First-principles data

(110) B3 magnesium oxide surface, 9.8 Å thin film
functional: PBE
valence band maximum below the vacuum level: 5.52 eV
lab value: MgO (Fm-3m): ionisation energy = 9.1 eV (UPS)

gold monoselenide, thin film exposing the (010) face, slab thickness of about 8 Å
functional: PBEsol
near-Fermi-level density of states (DOS, window half-width ≈ 0.2 eV): 0.283 states/eV per atom

BaSrHf2O6 in Cmmm
functional: PBE
directional harmonic mean hole mass ⟨1/mh*⟩⁻¹: 1.304 m_e
GH: 94.83 GPa
Hill-averaged Young's modulus: 234.9 GPa
highest Gamma-point phonon wavenumber of the calculated cell: 763.0 cm⁻¹
Poisson's ratio from the Hill-averaged bulk and shear moduli: 0.238
polycrystalline P-wave velocity: 5.968 km s⁻¹

(111) manganese surface in Fm-3m, 10.1 Å thin film
functional: PBEsol
remark: doubtful: it includes the strain energy of another functional's geometry
surface energy σ: 2.96 J/m2